With transition-state theory on rev-vdW-DF2//r²SCAN+rVV10, we obtain for MoO2Cl2 adsorbed on a full inhibitor layer of trichloro(propyl)silane (bound by Si(nPr)Cl3 → SiC3H7* + 3 Cl*; 2.0 per nm²), less one molecule per cell, on clean (110) facet of Mo (surface cell area 1.54 nm²) (remark: not checked against measurements; the inhibitors move aside, over an unknown barrier; the reference layer relaxed to a lower form; with estimated vibrations) an Arrhenius E_des for intact molecular desorption at 400 °C of 3.59 eV, a log10 of the molecular desorption rate constant in s⁻¹ at 250 °C of -16.5, a log10 of the molecular desorption rate constant in s⁻¹ at 400 °C of -8.7 and a log10 of the molecular desorption rate constant in s⁻¹ at 550 °C of -3.8.